Computed values

Within r²SCAN+rVV10, V2WSe6 (space group C2/m) is found to have a magnetic moment per atom of 0.00 Bohr magnetons per atom.

TaAu3Po4 (space group P-43m) was studied in r²SCAN+rVV10, where its electron density-of-states effective mass equals 0.18 m₀, its effective density of states in the conduction band at 300 K equals 2e+18 per cm³, its energy separation between the two lowest conduction bands equals 0.80 eV, its hole effective mass equals 0.42 m₀, its effective hole mass for density of states calculations equals 0.79 m₀ and its effective valence band density of states (300 K) equals 1.8e+19 per cm³.

Tl2GeBr2F2 (space group #139) was studied in r2SCAN meta-GGA, where its first-neighbor distance r(Ge–F) equals 2.27 Å, its first-neighbor distance r(Ge–Br) equals 2.87 Å and its first-neighbor distance r(Tl–F) equals 3.09 Å.

Within r²SCAN+U, EuYb2SbBr3 (space group #123) is found to have an average spin moment per Eu atom including induced moments of 6.98 μB.

AlW4S8 (space group #216) was studied in HSE06 hybrid DFT, where its calculated E_g^dir equals 0.67 eV.

UNi2Ge2 (space group #139) was studied in r2SCAN meta-GGA, where its E_form equals -0.52 eV/atom.

Within r²SCAN+rVV10, KLiRhCl6 (space group P312) is found to have a volume of 25.6 Å^3/atom.

Within r2SCAN meta-GGA, SrPt6P2 (space group #205) is found to have a Fermi-level density of states of 0.36 per eV per atom.

CeNp2Zr3N6 (space group #12) was studied in r2SCAN meta-GGA, where its first-neighbor distance r(Zr–N) equals 2.29 Å, its first-neighbor distance r(Np–N) equals 2.47 Å and its first-neighbor distance r(Ce–N) equals 2.49 Å.

Within r2SCAN meta-GGA, RbCm2F8 (space group #12) is found to have a magnetic moment per Cm site of 6.04 μB.

SrCuMg30O32 (space group #123) was studied in r²SCAN+U, where its magnetic moment per atom equals 0.02 Bohr magnetons per atom.

IrIn6Bi2 (space group #38) was studied in r²SCAN+rVV10, where its elastic stiffness constant C44 equals 20.6 GPa, its elastic stiffness constant C55 equals 12.9 GPa and its elastic stiffness constant C66 equals 16.6 GPa.

Within r²SCAN+rVV10 shifted to the HSE06 gap, Ba2MnPuS5 (space group #36) is found to have a calculated optical absorption onset relative to E_g of 0.05 eV, a direct absorption onset at α = 10 μm⁻¹ of 1.70 eV, a direct absorption coefficient at 589 nm of 3.9 per μm and an ideal PCE at 0.5 μm absorber thickness (direct transitions only) of 31.2 %.

alpha-potassium octahydrotriborate was studied in r2SCAN meta-GGA, where its bulk-to-shear modulus ratio equals 1.90, its longitudinal wave velocity equals 4.24 km/s, its transverse acoustic velocity equals 2.35 km/s, its average speed of sound equals 2.62 km/s, its Debye temperature equals 365 K and its minimum lattice thermal conductivity κ_min equals 1.1 W/(m K).

Within r2SCAN meta-GGA, Sr2Pd6P (space group C2/m) is found to have an interband ε_2 at 0.5 eV of 66, an interband ε_2 at 0.75 eV of 33, an interband ε_2 at 1 eV of 24, an interband ε_2 at 1.25 eV of 20, an interband ε_2 at 1.5 eV of 17 and an interband ε_2 at 2 eV of 14.

Within r2SCAN meta-GGA, U2Re2C3 (space group C2/m) is found to have an elastic stiffness constant C46 of -6.4 GPa.